According to DFT-r2SCAN, CuIn2 in Fm-3m, no. 225 has a plasma frequency of 8.61 eV, a rms Fermi velocity of 13.6 ×10⁵ m/s and a resistivity times mean free path of 9.17 ×10⁻¹⁶ Ω m². At the DFT-r2SCAN level, V5S6 in P-31c, no. 163 shows a net magnetic moment of 0.2 μB/atom. According to DFT-r2SCAN, Ca2Ni3 in Cmce, no. 64 has an absorption of a small sphere in water (400 to 700 nm) of 18 μm²/μm³ and an absorption of a small sphere in water (700 to 1350 nm) of 5.0 μm²/μm³. According to r2SCAN+rVV10, Tl2ScSnSe4 in P2/m, no. 10 has a calculated band gap of 0.0 eV. According to DFT-r2SCAN, KNa2YSi6O15 in Imma has an energy above hull of 0.0 meV/atom, a cohesive energy of 6.12 eV/atom and a density of 2.84 g/cm³. At the DFT-r2SCAN level, MnAgAuGa in P-4m2, no. 115 shows a formation energy of -0.1 eV/atom. According to r2SCAN+rVV10, Cs2Sb2Se5 in P-1, no. 2 has a volume of 35 Å³/atom. At the DFT-r2SCAN level, Ga5Al in I4/mcm, no. 140 (remark: elastically unstable) shows an elastic constant (C11) of 82.3 GPa, an elastic constant (C12) of 44.6 GPa, an elastic constant (C13) of 54.7 GPa, an elastic constant (C33) of 83.3 GPa, an elastic constant (C44) of -0.8 GPa and an elastic constant (C66) of 9.6 GPa. According to r2SCAN+rVV10, YbPo in Fm-3m, no. 225 has a colour CIELAB (L*) of 55, a colour CIELAB (a*) of 1, a colour CIELAB (b*) of -9 and a colour CIELAB (C*) of 9. At the DFT-r2SCAN level, Fr2Be3S4 in Ibam, no. 72 shows an electron density of states mass of 0.48 m_e, an effective density of conduction states at 300 K of 8.4e+18 per cm³, a distance to the next conduction band of 0.56 eV, a hole mass of 2.6 m_e, a hole density of states mass of 2.9 m_e and an effective density of valence states at 300 K of 1.2e+20 per cm³. According to r2SCAN+rVV10 shifted to the HSE06 gap, C6PF15 in R-3, no. 148 has an onset of direct absorption at 1 per μm of 6.56 eV, a calculated onset above band gap of 0.27 eV, an onset of direct absorption at 10 per μm of 6.59 eV, a direct absorption at 589 nm of 0.00 per μm and an efficiency of an ideal solar cell 0.5 μm thick by direct absorption of 0.0 %. At the DFT-r2SCAN level, Cs2TlIrF6 in Fm-3m, no. 225 shows an electron density of states mass of 9.6 m_e, an effective density of conduction states at 300 K of 7.5e+20 per cm³, a distance to the next conduction band of 0.00 eV, a hole mass of 33 m_e, a hole density of states mass of 41 m_e and an effective density of valence states at 300 K of 6.6e+21 per cm³.